According to r2SCAN+rVV10, the reaction Ru(EtCp)* + H2 → RuH(EtCp)* + H* (with that H on an atom that held the fragment) on hydroxylated monoclinic ZrO2(-111), with 4.5 bridging OH per nm², carrying the product of O-H* + Ru(EtCp)(NC4H4) → O-Ru(EtCp)* + pyrrole (1.33 nm² cell) (remark: the precursor's own reaction is doubtful) has a length of the new H-O bond in the product of 0.96 Å and a length of the new Ru-H bond in the product of 1.73 Å.
At the rev-vdW-DF2//r2SCAN+rVV10 level, the reaction Ta(NtBu)(NMe2)3 → C10H26N4Ta* + H* (by C-H scission; Ta(NtBu)(NMe2)3 = (tert-butylimido)tris(dimethylamido)tantalum) at a full inhibitor layer of (dimethylamino)trimethylsilane (bound by SiMe3(NMe2) → SiC5H14N* + ½ H2; 2.0 per nm²) on bare Mo(110) (1.54 nm² cell) (remark: not checked against measurements; a product has no bond to the surface, and might desorb) shows a reaction energy (from the separated reactants to the adsorbed products) of 0.31 eV.